With DFT-PBEsol, we obtain for the (10-11) surface of Pt2B (P63/mmc) (9.8 Å film) a mean distance to the nearest neighbour of 2.102 Å, a distance between the film's outermost nuclei of 8.596 Å and a shortest distance between two atoms of 2.061 Å. With DFT (r2SCAN), we obtain for IrTi2Si2(010) surface (C2/m) (t_film = 5.8 Å) a mean distance to the nearest neighbour of 2.444 Å, a distance between the film's outermost nuclei of 4.527 Å and a shortest distance between two atoms of 2.266 Å. Calculations on Si2C(110) surface (P2/m) (t_film = 7.7 Å) with DFT (r2SCAN) yield a mean distance to the nearest neighbour of 1.869 Å, a distance between the film's outermost nuclei of 6.276 Å and a shortest distance between two atoms of 1.391 Å. Calculations on the (100) surface of Ca2Ir2Ni (Immm) (10.8 Å film) with DFT (r2SCAN) yield a mean distance to the nearest neighbour of 2.654 Å, a distance between the film's outermost nuclei of 9.033 Å and a shortest distance between two atoms of 2.398 Å. Calculations on Al3CoRu2(101) surface (P4/mmm) (t_film = 5.6 Å) with DFT-PBEsol yield a mean distance to the nearest neighbour of 2.468 Å, a distance between the film's outermost nuclei of 4.522 Å and a shortest distance between two atoms of 2.402 Å. With DFT-PBEsol, we obtain for SnPdBa(001) surface (P213) (t_film = 14.2 Å) a mean distance to the nearest neighbour of 2.763 Å, a distance between the film's outermost nuclei of 12.56 Å and a shortest distance between two atoms of 2.579 Å. Calculations on the (110) surface of ScAgCuIn (F-43m) (9.2 Å film) with DFT (r2SCAN) yield a mean distance to the nearest neighbour of 2.786 Å, a distance between the film's outermost nuclei of 7.195 Å and a shortest distance between two atoms of 2.737 Å. With DFT (r2SCAN), we obtain for Au3Lu(100) surface (Pmmn) (t_film = 4.9 Å) a mean distance to the nearest neighbour of 2.866 Å, a distance between the film's outermost nuclei of 3.161 Å and a shortest distance between two atoms of 2.826 Å. Calculations on the (001) surface of TiV5W6 (Immm) (13.0 Å film) with DFT (r2SCAN) yield a mean distance to the nearest neighbour of 2.621 Å, a distance between the film's outermost nuclei of 10.86 Å and a shortest distance between two atoms of 2.582 Å. Calculations on Zn2CuRu(110) surface (Fm-3m) (t_film = 4.2 Å) with DFT (r2SCAN) yield a mean distance to the nearest neighbour of 2.535 Å, a distance between the film's outermost nuclei of 2.587 Å and a shortest distance between two atoms of 2.505 Å. With hybrid DFT (HSE06), we obtain for ZnSrOTe(11-20) surface (P63mc) (t_film = 10.4 Å) a mean distance to the nearest neighbour of 2.171 Å, a distance between the film's outermost nuclei of 9.095 Å and a shortest distance between two atoms of 1.833 Å. Calculations on Ni3Pt2Co2(100) surface (C2/m) (t_film = 12.0 Å) with DFT-PBEsol yield a mean distance to the nearest neighbour of 2.490 Å, a distance between the film's outermost nuclei of 11.12 Å and a shortest distance between two atoms of 2.448 Å.